crystal & case & functional & remark & depth of the incident particle at 0.1 fs [angstrom] & depth of the incident particle at 1 fs [angstrom] & depth of the incident particle at 1.9 fs [angstrom] & depth of the incident particle at 2.8 fs [angstrom] & depth of the incident particle at 3.7 fs [angstrom] & depth of the incident particle at 4.6 fs [angstrom] \\
\hline
bare silicon (100) with p(2×2) dimer buckling & one impact of a neutral 25 eV H atom, incident along the normal, on a line that passes 1.79 Å from Si at the top and 0.84 Å from Si 1.4 Å below the top, slab at 0 K, depths below the host's highest atom, negative above it & r2SCAN molecular dynamics & the pseudopotentials make the closest collision's repulsion too low; one trajectory, not a mean & -2.51 & -1.88 & -1.25 & -0.62 & 0.01 & 0.64 \\